| crystal | symmetry | functional | remark | hole mass (harmonic mean over directions) [m_e] |
|---|---|---|---|---|
| monoclinic Rb4HIBr2 | P2/m | DFT (PBEsol) | doubtful | 4.574 |